First-principles data

Q: What does transition-state theory on optB88-vdW//r²SCAN+rVV10 give for the reaction [C4H9S]* + CoCp2 → C5H5* + [C4H9S]Co(C5H5) (CoCp2 = bis(cyclopentadienyl)cobalt) at a full inhibitor layer of butanethiol (bound by BuSH → C4H9S* + ½ H2; 6.1 per nm²) on bare Cu(111) (1.48 nm² cell, gas at 10 Pa) (remark: not checked against measurements; an inhibitor lifts off the surface, over an unknown barrier; from a constrained structure, not a true saddle; the final products' energy is unknown; with estimated vibrations)?
A: The lg(r$_{net}$ / s⁻¹) per site, competing pathways excluded, T = 150 °C is -41.5, the lg(r$_{net}$ / s⁻¹) per site, competing pathways excluded, T = 250 °C is -33.8 and the lg(r$_{net}$ / s⁻¹) per site, competing pathways excluded, T = 350 °C is -28.6.